DFT results

Within WC, Sn₂BiLiO₆ in P4/mmm (remark: doubtful: it includes the strain energy of another functional's geometry) is found to have a formation energy from the elements of -1.38 eV per atom. Within LAK, a freestanding sheet of Pb₂SSe (remark: doubtful) is found to have an electron affinity of 2.42 eV. Cu₃CdS₂Se₂ in P3m1 was studied in DFT-PBEsol, where its average volume per atom equals 20.1 Å^3/atom. NiCoFe₂ in P4/mmm was studied in DFT-PBEsol (remark: doubtful: it includes the strain energy of another functional's geometry), where its formation energy from the elements equals 0.13 eV per atom.